Relaxed structures from a DFT study of interstitial H near the interface of nitrided SiO2 on Si0.75Ge0.25(110) strained to Si

They can include metastable forms and reference structures, such as a clean host or a free molecule. Learned potentials proposed many of the starting structures, and made any amorphous part.

A periodic cell (Ge24H5N8O68Si131, net moment 1 μB), relaxed in r2SCAN:
236
Lattice="10.8886 0 0 0 11.5491 0 -0.7137 -0.4219 31.6983" pbc="T T T"
Si 1.353 7.768 0.504
Si 2.528 5.636 0.671
Si 7.77 1.769 0.86
Si 7.964 5.506 0.918
Si 6.691 7.485 0.894
Si 2.817 9.536 0.871
Si 6.553 11.339 0.917
Si 7.963 9.448 1.009
Si 1.244 11.342 0.977
Si 2.344 1.879 1.071
Si 6.519 3.69 1.139
Si 1.075 3.852 1.091
Ge 10.797 7.602 2.593
Si 9.322 1.775 2.709
Si 3.785 5.715 2.732
Si 9.321 5.69 2.818
Si 3.787 1.737 2.929
Si 10.6 3.751 2.941
Ge 5.311 7.53 2.854
Si 3.963 9.495 2.882
Si 9.348 9.507 2.885
Si 5.231 11.424 2.867
Si 10.722 11.41 2.879
Ge 5.102 3.734 2.99
Si 7.958 1.801 4.673
Si 2.5 5.668 4.712
Si 1.139 7.564 4.696
Si 6.626 3.742 4.823
Si 1.145 3.75 4.796
Si 7.983 5.672 4.772
Si 6.608 7.546 4.845
Ge 2.525 9.491 4.79
Ge 7.974 9.497 4.836
Si 1.097 11.402 4.847
Si 6.595 11.455 4.778
Ge 2.471 1.78 4.883
Si 3.896 5.651 6.647
Si 10.677 7.583 6.649
Ge 9.284 1.779 6.685
Si 9.322 5.682 6.701
Si 5.239 7.578 6.747
Si 3.912 9.511 6.75
Si 5.287 11.413 6.748
Ge 3.914 1.812 6.832
Ge 10.703 3.75 6.762
Si 5.296 3.76 6.755
Si 9.317 9.487 6.803
Si 10.663 11.388 6.762
Ge 2.537 5.636 8.629
Si 1.158 7.578 8.566
Si 7.949 1.798 8.683
Si 1.163 3.695 8.724
Si 6.611 3.723 8.692
Ge 7.975 5.685 8.674
Si 6.564 7.605 8.7
Si 2.547 9.466 8.665
Si 7.95 9.502 8.723
Ge 1.15 11.407 8.713
Si 6.607 11.423 8.698
Si 2.523 1.805 8.771
Si 9.313 1.811 10.617
Si -0.174 3.7 10.647
Ge 5.236 3.731 10.643
Si 3.884 5.687 10.601
Si 5.237 7.589 10.641
Si -0.068 7.776 10.616
H 1.011 8.968 10.633
Si 3.833 9.456 10.647
Si -0.23 -0.115 10.673
Si 3.84 1.798 10.706
Ge 9.402 5.697 10.66
Si 9.277 9.541 10.662
Ge 5.221 11.404 10.675
Si 7.949 1.794 12.543
Ge 2.498 5.648 12.543
Si 1.169 -0.148 12.58
Si 1.15 3.674 12.583
Si 6.608 3.698 12.588
Ge 7.954 5.676 12.639
Si 6.548 7.596 12.592
Si 2.536 9.492 12.62
Si 6.579 -0.092 12.664
Si 2.527 1.765 12.66
Si 1.137 7.6 12.666
Ge 7.952 9.511 12.657
Ge 9.287 1.793 14.514
Si -0.235 3.737 14.471
Si 5.244 3.664 14.49
Ge 3.938 5.65 14.51
Si 5.263 7.641 14.543
Si 3.912 9.56 14.54
Ge -0.169 -0.159 14.555
Si 3.867 1.763 14.625
Si 9.335 5.657 14.587
Si -0.226 7.581 14.581
Si 9.316 9.487 14.636
Si 5.298 -0.113 14.659
Si 1.106 3.722 16.359
Si 6.538 3.685 16.413
Si 2.501 5.59 16.387
Ge 1.284 7.616 16.435
Si 6.669 7.658 16.431
Si 2.426 1.813 16.521
Ge 7.938 1.784 16.547
Ge 7.909 5.634 16.521
Si 2.592 9.592 16.474
Si 1.109 -0.137 16.569
Si 8.077 9.513 16.647
Si 6.593 -0.2 16.684
Si 3.924 5.64 18.198
Si 5.225 7.563 18.227
Si 5.215 3.716 18.316
Si -0.153 3.775 18.309
Si 9.437 5.699 18.332
Si -0.009 7.507 18.392
Si -0.243 -0.075 18.546
Si 3.748 1.785 18.455
Si 9.351 1.87 18.462
Si 3.806 9.382 18.478
Si 5.082 -0.105 18.566
Si 9.48 9.383 18.618
O 0.973 3.977 19.516
O 6.339 4.006 19.527
H 8.491 1.933 19.677
O 3.198 5.851 19.663
O 5.976 7.448 19.687
O 2.748 8.906 19.668
O 0.738 0.213 19.837
O 9.057 5.936 19.946
N 0.652 7.093 19.998
O 8.626 9.041 19.995
O 5.64 0.412 20.086
N 3.167 1.42 20.12
Si 1.855 8.072 20.763
Si 1.67 1.045 20.854
Si 10.286 6.339 20.971
Si 4.626 1.293 21.054
Si 1.059 3.912 21.142
Si 6.01 4.043 21.124
O 4.967 2.846 21.346
Si 3.45 5.685 21.258
Si 5.925 7.138 21.269
O 0.895 2.338 21.489
N 5.196 5.551 21.544
Si 8.549 8.462 21.518
O 1.112 9.244 21.613
O 2.522 4.418 21.669
N -0.216 4.876 21.814
O 7.429 7.323 21.759
O 7.349 3.573 21.925
N 2.824 7.164 21.923
O 9.842 7.572 21.94
O 2.02 0.119 22.119
O 5.141 8.306 22.085
O 8.304 9.763 22.419
O 4.68 0.65 22.528
O 8.246 0.909 22.548
Si 1.72 10.226 22.738
Si 7.815 2.431 23.009
Si 3.814 8.131 22.998
O 3.09 9.548 23.275
Si 10.023 4.498 23.38
Si 8.051 11.033 23.361
O 9.191 3.095 23.582
Si 5.518 0.764 23.909
O 6.484 2.114 23.948
O 9 5.654 23.862
O 0.671 10.427 23.914
O 6.542 11.051 23.965
O 0.496 4.467 24.271
O 4.246 7.567 24.457
O 9.063 10.876 24.601
O 6.766 6.848 24.723
O 4.418 0.684 25.104
Si -0.327 10.632 25.136
Si 8.176 6.168 25.163
Si 5.349 6.979 25.494
Si 0.942 5.193 25.638
O 0.807 6.829 25.593
O 4.843 5.519 25.91
O 9.063 7.317 25.872
O 0.067 0.415 25.971
O 2.408 4.646 26.054
H 7.896 5.051 26.074
O -0.189 9.316 26.078
Si -0.349 7.727 26.354
Si 4.142 -0.072 26.511
O 4.958 10.104 26.499
O -0.225 4.77 26.683
Si 3.847 4.684 26.835
O 5.568 7.736 26.923
O 2.612 11.077 26.92
O 4.652 3.286 27.045
Si -0.423 0.811 27.46
O 8.977 0.171 27.603
Si 5.628 9.183 27.634
O 4.746 0.805 27.718
O -0.431 2.393 27.702
O 7.149 9.694 27.842
O -0.246 7.442 27.945
Si -0.17 3.942 28.053
Si 4.853 2.29 28.31
O 3.6 5.323 28.31
Si 1.902 10.742 28.355
O 0.619 0.152 28.52
O 1.502 9.196 28.605
Si 8.213 10.665 28.561
O 1.286 4.172 28.69
O 9.626 4.548 29.079
O 4.82 9.226 29.068
O 6.209 2.285 29.194
Si 0.716 7.879 29.163
O 9.352 9.725 29.215
O 3.639 2.691 29.282
Si 2.341 5.221 29.335
O 1.792 6.723 29.459
O 2.972 11.059 29.547
O 7.451 -0.013 29.69
O 8.614 2.387 29.973
Si 7.273 1.524 30.183
Si 4.011 10.014 30.252
Si 9.145 3.835 30.446
H 2.708 0.971 30.728
N -0.092 8.026 30.691
Si 9.682 9.339 30.746
Si 3.436 3.093 30.835
N 2.659 4.643 30.919
O 8.091 4.794 31.208
O 3.136 9.067 31.246
O 4.987 10.897 31.187
N 2.622 1.728 31.401
O -0.496 3.498 31.391
H 5.079 7.102 31.403
O 8.292 8.93 31.437
O 4.886 3.333 31.485
O -0.563 10.659 31.45

A periodic cell (Ge24H5N8O68Si131, net moment 1 μB), relaxed in r2SCAN:
236
Lattice="10.8886 0 0 0 11.5491 0 -0.7137 -0.4219 31.6983" pbc="T T T"
Si 1.35 7.773 0.502
Si 2.526 5.641 0.669
Si 7.768 1.774 0.858
Si 7.962 5.511 0.918
Si 6.689 7.49 0.893
Si 2.815 9.541 0.87
Si 6.551 11.345 0.916
Si 7.961 9.453 1.007
Si 1.243 11.347 0.975
Si 2.342 1.885 1.07
Si 6.517 3.696 1.136
Si 1.073 3.857 1.09
Ge 10.796 7.605 2.591
Si 9.321 1.779 2.706
Si 3.783 5.72 2.728
Si 9.319 5.694 2.819
Si 3.785 1.744 2.928
Si 10.599 3.755 2.941
Ge 5.308 7.535 2.852
Si 3.96 9.5 2.883
Si 9.347 9.511 2.882
Si 5.227 11.43 2.865
Si 10.72 11.414 2.875
Ge 5.102 3.74 2.988
Si 7.956 1.805 4.67
Si 2.501 5.671 4.708
Si 1.136 7.566 4.695
Si 6.63 3.746 4.819
Si 1.145 3.754 4.796
Si 7.986 5.68 4.776
Si 6.607 7.554 4.843
Ge 2.518 9.495 4.789
Ge 7.968 9.505 4.83
Si 1.092 11.406 4.844
Si 6.589 11.461 4.777
Ge 2.469 1.779 4.882
Si 3.901 5.646 6.638
Ge 9.281 1.788 6.684
Si 5.289 3.748 6.741
Si 9.325 5.693 6.707
Si 5.235 7.58 6.743
Si 10.677 7.605 6.651
Si 3.905 9.508 6.749
Ge 3.909 1.806 6.833
Ge 10.702 3.757 6.762
Si 9.311 9.497 6.795
Si 5.291 11.405 6.756
Si 10.659 11.396 6.761
Ge 2.532 5.678 8.607
Ge 7.931 5.664 8.65
Si 1.163 7.634 8.565
Ge 1.152 -0.111 8.709
Si 7.946 1.787 8.683
Si 1.151 3.732 8.73
Si 6.586 3.702 8.683
Si 6.558 7.606 8.696
Si 2.551 9.508 8.673
Si 7.979 9.478 8.734
Si 6.622 11.405 8.707
Si 2.518 1.838 8.773
Si 9.31 1.763 10.616
Si -0.207 3.676 10.646
Ge 5.219 3.745 10.641
Si 3.862 5.705 10.599
H 0.885 6.176 10.591
Si -0.061 7.472 10.616
Si 5.232 7.594 10.639
Si 3.842 9.473 10.646
Ge 5.227 -0.132 10.675
Si 3.835 1.808 10.706
Ge 9.288 5.62 10.661
Si 9.351 9.456 10.659
Si -0.213 11.393 10.672
Si 7.945 1.786 12.539
Si 1.17 -0.117 12.583
Si 1.139 3.71 12.575
Si 6.582 3.68 12.594
Ge 2.492 5.692 12.559
Si 6.539 7.601 12.594
Si 2.539 9.535 12.609
Ge 7.981 9.491 12.639
Si 6.592 -0.107 12.655
Si 2.52 1.798 12.657
Ge 7.907 5.66 12.662
Si 1.139 7.661 12.657
Ge 9.282 1.804 14.512
Si -0.238 3.748 14.468
Si 5.236 3.657 14.502
Ge 3.942 5.647 14.511
Si 5.257 7.644 14.546
Si 3.904 9.56 14.539
Ge -0.175 -0.148 14.554
Si 5.299 -0.119 14.649
Si 3.862 1.76 14.623
Si 9.337 5.672 14.578
Si -0.226 7.608 14.573
Si 9.308 9.5 14.641
Si 1.105 3.728 16.356
Si 6.542 3.691 16.415
Si 2.501 5.595 16.385
Ge 1.279 7.62 16.431
Si 6.666 7.667 16.431
Si 2.422 1.815 16.52
Ge 7.937 1.789 16.547
Ge 7.911 5.645 16.514
Si 2.583 9.599 16.472
Si 1.102 -0.131 16.569
Si 6.586 -0.193 16.683
Si 8.071 9.523 16.65
Si 3.92 5.646 18.197
Si 5.221 7.569 18.226
Si 5.214 3.724 18.315
Si -0.155 3.781 18.305
Si 9.434 5.707 18.329
Si -0.011 7.512 18.389
Si -0.248 -0.069 18.548
Si 3.745 1.793 18.454
Si 9.349 1.876 18.462
Si 3.803 9.389 18.474
Si 5.076 -0.097 18.564
Si 9.477 9.389 18.618
O 0.97 3.984 19.515
O 6.337 4.015 19.528
H 8.487 1.943 19.675
O 3.197 5.856 19.662
O 5.971 7.455 19.687
O 2.743 8.912 19.664
O 0.737 0.218 19.837
O 9.054 5.941 19.944
N 0.65 7.099 19.997
O 8.623 9.046 19.994
O 5.636 0.419 20.085
N 3.164 1.429 20.119
Si 1.852 8.078 20.76
Si 1.668 1.052 20.854
Si 10.283 6.345 20.97
Si 4.623 1.3 21.053
Si 1.056 3.918 21.141
Si 6.007 4.05 21.125
O 4.964 2.853 21.345
Si 3.447 5.691 21.257
Si 5.922 7.144 21.269
O 0.891 2.344 21.488
N 5.193 5.557 21.545
Si 8.547 8.468 21.516
O 1.111 9.251 21.611
O 2.518 4.425 21.669
N -0.219 4.882 21.812
O 7.426 7.329 21.757
O 7.346 3.58 21.925
N 2.822 7.171 21.921
O 9.84 7.577 21.938
O 2.018 0.126 22.118
O 5.139 8.313 22.087
O 8.302 9.769 22.418
O 4.678 0.656 22.527
O 8.243 0.915 22.547
Si 1.717 10.233 22.736
Si 7.812 2.437 23.008
Si 3.811 8.138 22.998
O 3.086 9.554 23.275
Si 10.02 4.504 23.378
Si 8.048 11.039 23.359
O 9.188 3.101 23.582
Si 5.516 0.77 23.908
O 6.482 2.12 23.947
O 8.997 5.66 23.86
O 0.667 10.433 23.911
O 6.539 11.057 23.963
O 0.493 4.473 24.27
O 4.242 7.572 24.457
O 9.06 10.881 24.601
O 6.763 6.855 24.721
O 4.415 0.689 25.103
Si -0.33 10.638 25.134
Si 8.173 6.174 25.161
Si 5.346 6.985 25.493
Si 0.939 5.199 25.636
O 0.804 6.834 25.591
O 4.841 5.523 25.908
O 9.06 7.323 25.869
O 0.065 0.421 25.969
O 2.406 4.652 26.052
H 7.893 5.058 26.072
O -0.191 9.322 26.076
Si -0.352 7.733 26.352
Si 4.139 -0.067 26.509
O 4.956 10.109 26.498
O -0.228 4.776 26.681
Si 3.844 4.69 26.833
O 5.565 7.74 26.923
O 2.609 11.082 26.919
O 4.648 3.291 27.043
Si -0.426 0.817 27.457
O 8.975 0.176 27.6
Si 5.626 9.188 27.633
O 4.744 0.81 27.716
O -0.435 2.398 27.701
O 7.147 9.698 27.841
O -0.249 7.448 27.943
Si -0.173 3.947 28.051
Si 4.85 2.295 28.308
O 3.598 5.328 28.307
Si 1.9 10.747 28.354
O 0.617 0.158 28.517
O 1.5 9.201 28.604
Si 8.211 10.671 28.559
O 1.285 4.176 28.688
O 9.625 4.554 29.078
O 4.818 9.232 29.067
O 6.206 2.291 29.192
Si 0.713 7.884 29.161
O 9.351 9.731 29.213
O 3.636 2.695 29.28
Si 2.338 5.226 29.333
O 1.788 6.727 29.456
O 2.969 11.063 29.546
O 7.449 -0.007 29.687
O 8.611 2.394 29.97
Si 7.27 1.529 30.18
Si 4.009 10.02 30.251
Si 9.143 3.841 30.445
H 2.707 0.976 30.727
N -0.095 8.031 30.689
Si 9.68 9.345 30.744
Si 3.434 3.098 30.833
N 2.657 4.648 30.917
O 8.09 4.801 31.208
O 3.135 9.072 31.246
O 4.984 10.902 31.187
N 2.621 1.733 31.4
O -0.498 3.502 31.389
H 5.077 7.106 31.402
O 8.289 8.936 31.434
O -0.565 10.664 31.449
O 4.885 3.339 31.482

A periodic cell (Ge24H5N8O68Si131, charge +1), relaxed in r2SCAN:
236
Lattice="10.8886 0 0 0 11.5491 0 -0.7137 -0.4219 31.6983" pbc="T T T"
Si 1.345 7.774 0.487
Si 2.52 5.642 0.645
Si 7.761 1.773 0.849
Si 7.949 5.513 0.905
Si 6.678 7.492 0.886
Si 2.806 9.543 0.862
Si 6.542 11.347 0.904
Si 7.949 9.454 0.995
Si 1.229 11.347 0.968
Si 2.325 1.886 1.057
Si 6.51 3.693 1.13
Si 1.062 3.862 1.079
Ge 10.782 7.611 2.582
Si 9.305 1.78 2.699
Si 3.783 5.724 2.69
Si 9.307 5.698 2.81
Ge 5.301 7.541 2.849
Si 3.774 1.747 2.914
Si 10.581 3.756 2.926
Si 3.95 9.502 2.876
Si 9.332 9.514 2.873
Si 5.216 11.432 2.855
Si 10.706 11.416 2.871
Ge 5.093 3.742 2.983
Si 2.473 5.677 4.64
Si 7.94 1.805 4.663
Si 1.119 7.578 4.69
Si 1.133 3.752 4.774
Si 6.615 3.752 4.818
Si 7.975 5.682 4.768
Si 6.596 7.555 4.843
Ge 2.511 9.499 4.782
Ge 7.956 9.509 4.822
Si 1.082 11.408 4.837
Si 6.573 11.462 4.769
Ge 2.459 1.782 4.867
Si 3.897 5.657 6.54
Ge 9.263 1.775 6.675
Si 5.276 3.753 6.747
Ge 10.674 3.752 6.733
Si 9.31 5.698 6.703
Si 10.651 7.616 6.651
Si 3.891 9.514 6.746
Si 5.28 11.41 6.749
Ge 3.902 1.807 6.813
Si 5.226 7.591 6.751
Si 9.291 9.512 6.792
Si 10.66 11.397 6.76
Ge 2.276 5.652 8.299
Si 1.08 7.675 8.622
Si 7.941 1.8 8.681
Si 1.106 3.643 8.725
Si 6.599 3.727 8.678
Ge 7.961 5.675 8.671
Si 6.567 7.604 8.702
Si 2.558 9.492 8.683
Si 7.958 9.506 8.73
Ge 1.149 11.425 8.717
Si 6.605 11.423 8.7
Si 2.542 1.809 8.767
H 3.45 5.798 9.473
Si 9.303 1.792 10.623
Si -0.179 7.633 10.632
Si -0.216 -0.117 10.679
Ge 5.235 -0.13 10.682
Si 3.832 1.799 10.72
Si -0.198 3.691 10.666
Ge 5.291 3.68 10.672
Ge 9.36 5.67 10.664
Si 5.308 7.657 10.689
Si 3.842 9.478 10.661
Si 9.318 9.519 10.662
Si 4.088 5.695 10.906
Si 1.168 -0.124 12.592
Si 7.97 1.78 12.566
Si 1.143 3.675 12.592
Si 6.633 3.681 12.633
Ge 2.453 5.675 12.604
Si 6.599 7.625 12.639
Si 1.119 7.654 12.6
Si 2.537 9.523 12.614
Si 6.589 -0.094 12.675
Si 2.533 1.779 12.677
Ge 7.954 5.668 12.658
Ge 7.999 9.534 12.671
Ge 9.299 1.795 14.538
Si -0.232 3.744 14.487
Si 5.242 3.664 14.51
Ge 3.946 5.657 14.54
Si 3.906 9.561 14.544
Ge -0.152 -0.148 14.577
Si 3.871 1.763 14.642
Si 9.351 5.672 14.592
Si -0.209 7.6 14.558
Si 5.27 7.653 14.559
Si 5.301 -0.116 14.665
Si 9.335 9.502 14.657
Si 1.113 3.727 16.371
Si 6.547 3.695 16.427
Si 2.501 5.598 16.41
Ge 1.283 7.624 16.43
Si 6.676 7.667 16.447
Si 2.434 1.819 16.537
Ge 7.919 5.645 16.523
Si 2.597 9.596 16.483
Si 1.121 -0.13 16.588
Ge 7.939 1.788 16.562
Si 6.595 -0.198 16.693
Si 8.086 9.521 16.659
Si 3.932 5.646 18.213
Si 5.233 7.569 18.244
Si 5.224 3.724 18.332
Si -0.15 3.78 18.32
Si 9.442 5.707 18.338
Si -0.005 7.514 18.396
Si 3.757 1.794 18.468
Si 9.353 1.875 18.476
Si 3.814 9.386 18.488
Si -0.241 -0.069 18.561
Si 5.084 -0.099 18.577
Si 9.485 9.388 18.632
O 0.98 3.982 19.519
O 6.349 4.02 19.536
H 8.489 1.939 19.687
O 3.203 5.856 19.671
O 5.983 7.453 19.699
O 2.746 8.908 19.663
O 0.746 0.22 19.841
O 9.057 5.947 19.946
N 0.656 7.098 19.998
O 8.627 9.043 20
O 5.645 0.419 20.091
N 3.173 1.425 20.125
Si 1.858 8.078 20.768
Si 1.676 1.052 20.863
Si 10.288 6.346 20.976
Si 4.632 1.3 21.063
Si 1.062 3.919 21.149
Si 6.016 4.052 21.136
O 4.97 2.855 21.342
Si 3.453 5.691 21.27
Si 5.929 7.144 21.284
O 0.897 2.344 21.491
Si 8.552 8.469 21.528
N 5.199 5.558 21.553
O 1.117 9.255 21.61
O 2.524 4.424 21.675
N -0.218 4.88 21.81
O 7.434 7.328 21.768
O 7.352 3.578 21.934
N 2.826 7.172 21.926
O 9.849 7.581 21.941
O 2.028 0.126 22.123
O 5.142 8.314 22.093
O 8.304 9.772 22.421
O 4.685 0.657 22.533
O 8.246 0.914 22.555
Si 1.72 10.233 22.742
Si 7.817 2.435 23.02
Si 3.814 8.139 23.007
O 3.088 9.553 23.283
Si 10.022 4.503 23.381
Si 8.049 11.039 23.369
O 9.195 3.099 23.587
Si 5.52 0.771 23.918
O 8.998 5.659 23.858
O 0.663 10.436 23.909
O 6.485 2.121 23.956
O 6.54 11.056 23.972
O 0.501 4.476 24.262
O 4.243 7.568 24.462
O 9.059 10.875 24.61
O 6.765 6.856 24.721
O 4.414 0.691 25.107
Si -0.328 10.638 25.137
Si 8.177 6.177 25.16
Si 5.35 6.98 25.495
Si 0.943 5.2 25.63
O 0.811 6.836 25.587
O 4.847 5.516 25.906
O 9.066 7.33 25.861
O 0.063 0.423 25.97
O 2.407 4.65 26.049
H 7.899 5.063 26.075
O -0.181 9.323 26.08
Si -0.347 7.734 26.346
Si 4.135 -0.069 26.51
O 4.937 10.099 26.495
O -0.231 4.777 26.669
Si 3.846 4.685 26.826
O 5.564 7.734 26.927
O 2.602 11.091 26.921
O 4.646 3.284 27.039
Si -0.433 0.821 27.455
O 8.967 0.18 27.599
Si 5.617 9.185 27.628
O 4.749 0.8 27.72
O -0.444 2.402 27.7
O 7.134 9.705 27.836
O -0.246 7.442 27.938
Si -0.182 3.952 28.039
Si 4.848 2.289 28.302
O 3.597 5.325 28.302
Si 1.89 10.753 28.351
O 0.606 0.161 28.52
O 1.495 9.205 28.606
Si 8.203 10.672 28.551
O 1.273 4.184 28.682
O 9.612 4.56 29.066
O 4.81 9.232 29.066
O 6.201 2.293 29.193
Si 0.713 7.884 29.153
O 9.34 9.727 29.206
O 3.632 2.687 29.274
Si 2.333 5.228 29.319
O 1.791 6.732 29.46
O 2.958 11.067 29.547
O 7.448 -0.01 29.69
O 8.608 2.395 29.974
Si 7.268 1.529 30.171
Si 4.001 10.023 30.243
Si 9.133 3.849 30.432
H 2.689 0.973 30.717
N -0.101 8.03 30.683
Si 9.67 9.341 30.734
Si 3.422 3.093 30.822
N 2.649 4.644 30.904
O 8.078 4.806 31.2
O 3.132 9.077 31.249
O 4.974 10.909 31.181
N 2.606 1.73 31.391
O -0.509 3.523 31.384
H 5.051 7.105 31.406
O 8.284 8.926 31.433
O -0.581 10.66 31.448
O 4.867 3.332 31.488

A periodic cell (Ge24H5N8O68Si131, charge +1), relaxed in r2SCAN:
236
Lattice="10.8886 0 0 0 11.5491 0 -0.7137 -0.4219 31.6983" pbc="T T T"
Si 1.351 7.775 0.494
Si 2.523 5.643 0.66
Si 7.767 1.776 0.852
Si 7.958 5.515 0.91
Si 6.684 7.492 0.885
Si 2.812 9.544 0.863
Si 6.55 11.348 0.908
Si 7.956 9.454 1
Si 1.237 11.349 0.967
Si 2.335 1.887 1.06
Si 6.517 3.697 1.131
Si 1.07 3.861 1.083
Ge 10.794 7.608 2.593
Si 9.316 1.782 2.701
Si 3.781 5.723 2.723
Si 9.316 5.698 2.813
Ge 5.304 7.538 2.845
Si 3.785 1.747 2.917
Si 10.593 3.758 2.934
Si 3.956 9.501 2.877
Si 9.344 9.512 2.876
Si 5.224 11.43 2.858
Si 10.715 11.417 2.869
Ge 5.099 3.744 2.981
Si 7.947 1.805 4.662
Si 2.494 5.678 4.701
Si 1.13 7.569 4.704
Si 1.142 3.757 4.787
Si 6.623 3.75 4.813
Si 7.982 5.681 4.769
Si 6.604 7.554 4.834
Ge 2.514 9.496 4.781
Ge 7.969 9.505 4.824
Si 1.096 11.413 4.831
Si 6.585 11.458 4.769
Ge 2.468 1.787 4.868
Si 3.898 5.653 6.631
Ge 9.272 1.781 6.672
Si 5.284 3.755 6.738
Ge 10.687 3.751 6.744
Si 9.317 5.692 6.703
Si 5.229 7.59 6.734
Si 10.68 7.596 6.674
Si 3.895 9.514 6.743
Si 5.281 11.411 6.743
Si 10.666 11.403 6.746
Ge 3.906 1.81 6.817
Si 9.329 9.503 6.778
Ge 2.48 5.658 8.568
Si 1.122 7.618 8.635
Si 6.622 7.636 8.642
Si 7.946 1.801 8.675
Si 1.133 3.686 8.715
Si 6.592 3.717 8.668
Ge 7.964 5.665 8.675
Si 2.534 9.486 8.661
Si 8 9.535 8.71
Ge 1.143 11.427 8.702
Si 6.611 11.424 8.687
Si 2.523 1.812 8.758
Si 9.299 1.793 10.616
Ge 5.249 3.633 10.639
Si -0.191 3.682 10.647
Si 3.652 5.371 10.595
Si -0.173 7.634 10.618
Si 5.449 7.887 10.644
Si 3.793 9.499 10.646
Si -0.213 -0.112 10.671
Si 3.814 1.747 10.706
Ge 9.37 5.666 10.657
H 4.8 6.449 10.716
Si 9.331 9.522 10.658
Ge 5.246 11.398 10.675
Si 7.946 1.802 12.547
Si 1.16 -0.13 12.589
Si 1.115 3.659 12.597
Si 6.59 3.699 12.606
Ge 2.437 5.655 12.602
Ge 7.944 5.666 12.633
Si 1.105 7.637 12.594
Si 6.618 7.645 12.648
Si 2.521 9.51 12.621
Si 6.584 -0.087 12.674
Si 2.525 1.771 12.673
Ge 8.015 9.557 12.67
Ge 9.271 1.794 14.528
Si -0.255 3.736 14.488
Si 5.234 3.661 14.504
Ge 3.944 5.653 14.515
Si 5.256 7.656 14.547
Si 3.897 9.564 14.543
Ge -0.164 -0.141 14.571
Si 3.861 1.762 14.638
Si 9.331 5.669 14.582
Si -0.219 7.594 14.554
Si 5.293 -0.115 14.662
Si 9.335 9.503 14.662
Si 1.103 3.731 16.364
Si 6.537 3.694 16.421
Si 2.498 5.601 16.39
Ge 1.273 7.622 16.426
Si 6.665 7.666 16.436
Si 2.424 1.823 16.534
Ge 7.908 5.644 16.519
Si 2.582 9.598 16.478
Si 1.109 -0.124 16.582
Ge 7.925 1.786 16.559
Si 6.583 -0.199 16.692
Si 8.074 9.52 16.657
Si 3.922 5.647 18.203
Si 5.221 7.571 18.234
Si 5.214 3.726 18.326
Si -0.158 3.784 18.314
Si 9.432 5.709 18.335
Si -0.014 7.514 18.393
Si 3.746 1.796 18.466
Si 9.345 1.879 18.469
Si 3.801 9.388 18.482
Si -0.251 -0.066 18.556
Si 5.071 -0.099 18.574
Si 9.476 9.39 18.629
O 0.969 3.985 19.515
O 6.341 4.021 19.527
H 8.481 1.946 19.681
O 3.192 5.858 19.661
O 5.979 7.454 19.686
O 2.734 8.91 19.657
O 0.736 0.223 19.837
O 9.05 5.946 19.944
N 0.646 7.1 19.994
O 8.621 9.047 19.998
O 5.634 0.418 20.087
N 3.163 1.428 20.122
Si 1.849 8.079 20.764
Si 1.666 1.054 20.861
Si 10.279 6.347 20.974
Si 4.624 1.302 21.06
Si 1.054 3.921 21.145
Si 6.01 4.053 21.128
O 4.963 2.857 21.335
Si 3.446 5.693 21.26
Si 5.922 7.147 21.272
O 0.888 2.347 21.487
N 5.192 5.56 21.541
Si 8.545 8.473 21.525
O 1.109 9.256 21.608
O 2.518 4.425 21.666
N -0.223 4.884 21.81
O 7.426 7.331 21.76
O 7.347 3.58 21.926
N 2.82 7.173 21.919
O 9.841 7.582 21.938
O 2.018 0.127 22.12
O 5.134 8.317 22.077
O 8.299 9.776 22.419
O 4.678 0.661 22.531
O 8.243 0.918 22.552
Si 1.714 10.234 22.74
Si 7.812 2.439 23.014
Si 3.81 8.141 22.998
O 3.083 9.555 23.275
Si 10.019 4.508 23.383
Si 8.046 11.043 23.367
O 9.188 3.105 23.584
Si 5.515 0.775 23.915
O 6.48 2.126 23.95
O 8.998 5.665 23.86
O 0.66 10.434 23.911
O 6.537 11.061 23.968
O 0.497 4.478 24.264
O 4.245 7.572 24.453
O 9.057 10.88 24.607
O 6.764 6.858 24.72
O 4.411 0.695 25.106
Si -0.331 10.639 25.139
Si 8.174 6.178 25.163
Si 5.348 6.986 25.492
Si 0.942 5.202 25.633
O 0.807 6.837 25.588
O 4.842 5.525 25.905
O 9.062 7.327 25.871
O 0.064 0.423 25.971
O 2.406 4.653 26.052
H 7.894 5.06 26.072
O -0.188 9.324 26.081
Si -0.349 7.735 26.351
Si 4.136 -0.064 26.511
O 4.948 10.11 26.495
O -0.228 4.778 26.675
Si 3.845 4.691 26.83
O 5.563 7.742 26.922
O 2.606 11.088 26.922
O 4.65 3.292 27.041
Si -0.428 0.822 27.458
O 8.972 0.182 27.602
Si 5.622 9.19 27.628
O 4.745 0.809 27.719
O -0.436 2.403 27.703
O 7.141 9.704 27.838
O -0.243 7.444 27.942
Si -0.175 3.953 28.046
Si 4.85 2.297 28.305
O 3.598 5.331 28.306
Si 1.895 10.753 28.355
O 0.611 0.161 28.521
O 1.499 9.206 28.61
Si 8.208 10.673 28.554
O 1.279 4.186 28.69
O 9.62 4.56 29.072
O 4.815 9.236 29.065
O 6.205 2.293 29.193
Si 0.716 7.886 29.158
O 9.345 9.728 29.209
O 3.636 2.697 29.278
Si 2.338 5.231 29.328
O 1.794 6.734 29.467
O 2.963 11.069 29.549
O 7.451 -0.008 29.691
O 8.612 2.397 29.974
Si 7.272 1.531 30.173
Si 4.007 10.025 30.245
Si 9.14 3.848 30.437
H 2.702 0.978 30.721
N -0.097 8.032 30.689
Si 9.676 9.344 30.738
Si 3.431 3.099 30.828
N 2.656 4.65 30.916
O 8.087 4.807 31.205
O 3.139 9.078 31.25
O 4.982 10.908 31.184
N 2.618 1.734 31.396
O -0.504 3.515 31.389
H 5.065 7.106 31.401
O 8.289 8.931 31.435
O -0.573 10.664 31.448
O 4.88 3.339 31.485
